Simulation summary

Within r²SCAN+rVV10, one H2O molecule in non-crystalline HfAl2O5 (at the minimum-energy site of one simulation cell, centre 2.26 Å from the closest atom of the guest-free glass, closest contact H···O = 1.36 Å) (remark: not checked against measurements; a learned potential made the glass; for the intact gas, which may also react with the glass) is found to have a binding energy of the dissolved species in the host (free gas as zero, negative if bound) of -0.56 eV and a change in zero-point energy on dissolution of 0.08 eV.